We ran r2SCAN on CaCuTiP₃O₁₂ (R3c) and found that its electron density of states mass is 14 m_e, its effective density of conduction states at 300 K is 1.3e+21 per cm³, its distance to the next conduction band of its spin is 0.00 eV, its hole mass is 2.3 m_e, its hole density of states mass is 2.5 m_e and its effective density of valence states at 300 K is 1e+20 per cm³.

We ran r2SCAN on SrAlPuO6 (P-31c) and found that its electron density of states mass is 17 m_e, its effective density of conduction states at 300 K is 1.7e+21 per cm³, its distance to the next conduction band of its spin is 0.00 eV, its distance to the conduction bottom of the other spin is 0.22 eV, its hole mass is 3.0 m_e and its hole density of states mass is 1.9 m_e.

We ran r2SCAN on Ru₂MgSr₆O₁₂ (C2/m) and found that its electron density of states mass is 8.5 m_e, its effective density of conduction states at 300 K is 6.3e+20 per cm³, its distance to the next conduction band of its spin is 0.00 eV, its hole mass is 3.9 m_e, its hole density of states mass is 6.4 m_e and its effective density of valence states at 300 K is 4.1e+20 per cm³.

We ran r2SCAN+rVV10 on ScTlSe₂ (R-3m) and found that its electron density of states mass is 3.5 m_e, its effective density of conduction states at 300 K is 1.6e+20 per cm³, its distance to the next conduction band is 0.04 eV, its hole mass is 0.26 m_e, its hole density of states mass is 0.32 m_e and its effective density of valence states at 300 K is 4.6e+18 per cm³.

When TaCu₃TeSe₂S (Cm) is calculated with r2SCAN, the electron density of states mass is 2.3 m_e, the effective density of conduction states at 300 K is 8.8e+19 per cm³, the distance to the next conduction band is 0.42 eV, the hole mass is 0.72 m_e, the hole density of states mass is 0.81 m_e and the effective density of valence states at 300 K is 1.8e+19 per cm³.

When CoCuKBr₅ (C2/c) is calculated with r2SCAN+U+rVV10, the electron density of states mass is 10 m_e, the effective density of conduction states at 300 K is 8.4e+20 per cm³, the distance to the next conduction band of its spin is 0.00 eV, the hole mass is 11 m_e, the hole density of states mass is 9.0 m_e and the effective density of valence states at 300 K is 6.8e+20 per cm³.

We ran r2SCAN on ordered ZnSe₀.₈S₀.₂ (R3m) and found that its electron density of states mass is 0.15 m_e, its effective density of conduction states at 300 K is 1.4e+18 per cm³, its distance to the next conduction band is 0.96 eV, its hole mass is 0.83 m_e, its hole density of states mass is 1.6 m_e and its effective density of valence states at 300 K is 5.2e+19 per cm³.

We ran r2SCAN+rVV10 on NpHgTlBr₆ (P312) and found that its electron density of states mass is 1.7 m_e, its effective density of conduction states at 300 K is 5.5e+19 per cm³, its distance to the next conduction band of its spin is 0.24 eV, its hole mass is 31 m_e, its hole density of states mass is 14 m_e and its effective density of valence states at 300 K is 1.3e+21 per cm³.

When RbFeOsO6 (P312) is calculated with r2SCAN+U, the electron density of states mass is 1.7 m_e, the effective density of conduction states at 300 K is 5.4e+19 per cm³, the distance to the next conduction band of its spin is 0.27 eV, the hole mass is 7.5 m_e, the hole density of states mass is 12 m_e and the effective density of valence states at 300 K is 1.1e+21 per cm³.

When tantalum pentoxide (C2/m) is calculated with r2SCAN, the electron density of states mass is 0.87 m_e, the effective density of conduction states at 300 K is 2e+19 per cm³, the distance to the next conduction band is 0.88 eV, the hole mass is 1.5 m_e, the hole density of states mass is 1.6 m_e and the effective density of valence states at 300 K is 4.9e+19 per cm³.

We ran r2SCAN+rVV10 on HfH₂P₂O₆ (P-3) and found that its electron density of states mass is 1.1 m_e, its effective density of conduction states at 300 K is 2.8e+19 per cm³, its distance to the next conduction band is 0.34 eV, its hole mass is 3.2 m_e, its hole density of states mass is 4.8 m_e and its effective density of valence states at 300 K is 2.7e+20 per cm³.

We ran r2SCAN on Tl₃F₄ (R-3m) and found that its electron density of states mass is 6.1 m_e, its effective density of conduction states at 300 K is 3.7e+20 per cm³, its distance to the next conduction band is 1.16 eV, its hole mass is 7.3 m_e, its hole density of states mass is 13 m_e and its effective density of valence states at 300 K is 1.1e+21 per cm³.